Q: What does PET-OMAD-S (machine-learned potential) give for SnSi5 (space group P3m1) (+1.2% biaxial strain in the (0001) plane) (remark: without LO-TO splitting)?
A: The highest-frequency Γ mode without LO–TO splitting is 470 cm-1.

Task: estimate the PBEsol result for LiLaV2O7 (lithium lanthanum vanadium oxide) (space group I-4m2, no. 119) (+3% uniaxial strain parallel to [110]).
Answer: theoretical energy band gap 0.26 eV